a (001)-oriented HgGeSe surface [C2/m, No. 12] (HgSe-terminated, with Ge beneath) was studied in r2SCAN+rVV10, where its mean in-plane tensile surface stress equals 0.1 N/m. Within r2SCAN, a dilute Sb solute in NiPtSi2 [P21/m] (remark: it replaces Si; with a chemical potential of -0.37 eV for the replaced atom) is found to have an E_sol relative to the pure solute element of 1.00 eV. Within HSE06, a substitutional Li impurity at the Mg site in Zn7MgSe8 [F-43m, No. 216] is found to have a (+/0) CTL above the VBM of 0.10 eV, a (+/0) CTL below the CBM of 2.39 eV, a (0/-) CTL above the VBM of 0.13 eV and a (0/-) CTL below the CBM of 2.36 eV. La on Ba's site in rock-salt BaS [Fm-3m] (in the growth that favours it most) was studied in r2SCAN+rVV10 with HSE06 band edges, where its formation energy at the VBM for charge state +1 equals -2.74 eV and its formation energy at the VBM for charge state 0 equals 0.35 eV.